DFT results

Calculations on a Sc atom occupying a Hf lattice site paired with a Ba atom occupying a Hf lattice site in m-HfO2 with PBE0 (remark: the host may rearrange around Ba_Hf–Sc_Hf(-1)) yield a transition level above valence band (-1/-3) of 2.49 eV.
With r2SCAN+rVV10 with HSE06 band edges, we obtain for a Se vacancy defect in BaLaAuSeS2 (No. 63) (remark: further charges may be stable) a transition level above valence band (+2/0) of 0.52 eV, a transition level below conduction band (+2/0) of 1.91 eV, a transition level above valence band (0/-2) of 2.09 eV and a transition level below conduction band (0/-2) of 0.34 eV.
Calculations on an O self-interstitial in antiferrodistortive SrTiO3 with r2SCAN with HSE06 band edges (remark: further charges may be stable; By its imaginary polar vibration the perfect crystal would distort at 0 K, and these numbers are for the undistorted form) yield a transition level above valence band (0/-2) of 2.14 eV and a transition level below conduction band (0/-2) of 1.25 eV.
With DD-RSH-CAM, we obtain for a Li atom occupying a Ca lattice site in CaTi2O5 (No. 55) (remark: further charges may be stable) a transition level above valence band (+3/0) of 1.67 eV, a transition level below conduction band (+3/0) of 3.85 eV, a transition level above valence band (0/-1) of 1.82 eV and a transition level below conduction band (0/-1) of 3.70 eV.